DFT results

compound	symmetry	method	remark	net magnetic moment [μB per atom]
MnTi2Br6	C2/m	r2SCAN+U+rVV10	-	0.0
strontium tetraborate	C2	PBE	-	0.0
Bi2VO5	I4mm	r2SCAN+rVV10	-	0.0
SrCuGe3	I4mm	r²SCAN	-	0.0
iodine trioxide	P-1	r2SCAN+D4	-	0.0
ScTaAlC	P63mc	PBE	-	0.0
LuUO4	P4/mmm	PBEsol	the magnetic order is undecided	0.2
TiCuGaAs	P4/nmm	r2SCAN+rVV10	-	0.0